rev-vdW-DF2 run on (CH3)3CNH2* → CH3C(CH3)CH3* + NH2* on N/Ti-terminated TiN(100) finished: C-N bond length in the transition state (breaking bond) = 2.49 Å, ν_imag of the transition state (magnitude, slab frozen) = 219 cm⁻¹, q_ads(TS), net Bader charge = -0.45 e, ZPE(TS) − ZPE(reactant state) = -0.22 eV
rev-vdW-DF2 run on surface reaction CH3N* → CH3* + N* on the Si-terminated PtSi(011) surface (axes b < a < c) (remark: the surface itself rearranges) finished: C-N bond length in the transition state (breaking bond) = 2.10 Å, ν_imag of the transition state (magnitude, slab frozen) = 513 cm⁻¹, q_ads(TS), net Bader charge = -1.64 e, ZPE(TS) − ZPE(reactant state) = -0.10 eV
rev-vdW-DF2 run on dissociation step *CH3NC(CH3)(O)NCH3 → *CH3NC(CH3)O + *CH3N on the (0001) facet of Ru finished: C-N bond length in the transition state (breaking bond) = 2.02 Å, ν_imag of the transition state (magnitude, slab frozen) = 380 cm⁻¹, q_ads(TS), net Bader charge = -1.05 e, ZPE(TS) − ZPE(reactant state) = -0.07 eV
rev-vdW-DF2 run on dissociation step *CH3N(CH)N → *CH3NN + *CH on the (111) facet of Pt finished: C-N bond length in the transition state (breaking bond) = 2.03 Å, ν_imag of the transition state (magnitude, slab frozen) = 449 cm⁻¹, q_ads(TS), net Bader charge = -0.13 e, ZPE(TS) − ZPE(reactant state) = -0.10 eV
rev-vdW-DF2 run on (CH3)3CNH2* dissociation into CH3C(CH3)CH3* + NH2* on the nitrogen-terminated (10-11) surface of ε-TaN (remark: further bonds break past the saddle) finished: C-N bond length in the transition state (breaking bond) = 2.50 Å, ν_imag of the transition state (magnitude, slab frozen) = 129 cm⁻¹, q_ads(TS), net Bader charge = -0.34 e, ZPE(TS) − ZPE(reactant state) = -0.22 eV
rev-vdW-DF2 run on reaction CN* → C* + N* on Rh(111) precovered with 5.0 CH3C per nm², 1.01 nm² cell (remark: the barrier may be too low, as DFT didn't follow the whole path) finished: C-N bond length in the transition state (breaking bond) = 1.90 Å, ν_imag of the transition state (magnitude, slab frozen) = 238 cm⁻¹, q_ads(TS), net Bader charge = -0.91 e, ZPE(TS) − ZPE(reactant state) = -0.05 eV
rev-vdW-DF2 run on fragmentation of adsorbed CH3C(CH)NCHC into CH3C(CH)N and CHC adspecies on Si-terminated CoSi2(111) finished: C-N bond length in the transition state (breaking bond) = 2.53 Å, ν_imag of the transition state (magnitude, slab frozen) = 70 cm⁻¹, q_ads(TS), net Bader charge = -2.26 e, ZPE(TS) − ZPE(reactant state) = -0.11 eV
rev-vdW-DF2 run on CCN(ads) → C2(ads) + N(ads) on Ni-terminated δ-Ni2Si(100) (axes b < a < c) finished: C-N bond length in the transition state (breaking bond) = 1.81 Å, ν_imag of the transition state (magnitude, slab frozen) = 432 cm⁻¹, q_ads(TS), net Bader charge = -2.35 e, ZPE(TS) − ZPE(reactant state) = -0.06 eV